Calculated properties

At the r²SCAN level, dilute-limit In incorporation in B3Nb2 (space group Cmcm, orthorhombic) shows a solution energy of In of 2.82 eV, an indium solution energy E_sol at saturation of 2.82 eV and an In-induced volume change per dopant atom of 3.1 Å³. According to r²SCAN, a dilute In solute in Co7Ni (space group Fm-3m) has a solution energy of In of 1.13 eV, an indium solution energy E_sol at saturation of 1.49 eV and an In-induced volume change per dopant atom of 8.7 Å³. According to r²SCAN, a dilute In solute in Ti4AgC3 (space group P63/mmc) has a solution energy of In of -0.99 eV, an indium solution energy E_sol at saturation of -0.18 eV and an In-induced volume change per dopant atom of 2.8 Å³.